{"formula": "tetragonal Rb4Pd2O(AsO4)2", "sg": "#84", "xc": "vdW-DF-cx", "magnetic moment per atom [μB/atom]": 0.00}
{"formula": "NbRe2Rh5", "sg": "Pmmn", "xc": "r2SCAN meta-GGA", "magnetic moment per atom [μB/atom]": 0.00}
{"formula": "cubic tellurium (Te)", "sg": "#221", "xc": "r²SCAN+D4", "magnetic moment per atom [μB/atom]": 0.00}
{"formula": "tetragonal MnTiIrO6", "sg": "#102", "xc": "r²SCAN+U", "magnetic moment per atom [μB/atom]": 0.22}
{"formula": "monoclinic Te4S2", "sg": "#12", "xc": "r²SCAN+rVV10", "magnetic moment per atom [μB/atom]": 0.00}
{"formula": "tetragonal Mg4Ni2SiO8", "sg": "#139", "xc": "r²SCAN+U", "magnetic moment per atom [μB/atom]": 0.00}
{"formula": "orthorhombic CuFeNbO6", "sg": "#16", "xc": "r²SCAN+U", "magnetic moment per atom [μB/atom]": 0.00}
{"formula": "monoclinic BaPrZnSbO6", "sg": "#7", "xc": "r2SCAN meta-GGA", "remark": "4f moments left out", "magnetic moment per atom [μB/atom]": 0.00}
{"formula": "monoclinic Zr2W3B3", "sg": "#10", "xc": "r2SCAN meta-GGA", "magnetic moment per atom [μB/atom]": 0.00}
{"formula": "cubic Zr2Ir6B", "sg": "#225", "xc": "r2SCAN meta-GGA", "magnetic moment per atom [μB/atom]": 0.00}
{"formula": "PtSnO4(CO2)", "sg": "P21", "xc": "r²SCAN+rVV10", "magnetic moment per atom [μB/atom]": 0.00}
{"formula": "triclinic In2CrO3", "sg": "#2", "xc": "r²SCAN+U", "remark": "the magnetic order is undecided", "magnetic moment per atom [μB/atom]": 0.50}
{"formula": "V3In2Sn5", "sg": "C2/m", "xc": "r2SCAN meta-GGA", "magnetic moment per atom [μB/atom]": 0.00}
{"formula": "rhombohedral Ti2Ni9Si", "sg": "#166", "xc": "r2SCAN meta-GGA", "magnetic moment per atom [μB/atom]": 0.00}
{"formula": "tetragonal AlWO4", "sg": "#109", "xc": "r2SCAN meta-GGA", "magnetic moment per atom [μB/atom]": 0.00}
{"formula": "AgTiNS", "sg": "Pmmn", "xc": "r²SCANh", "magnetic moment per atom [μB/atom]": 0.00}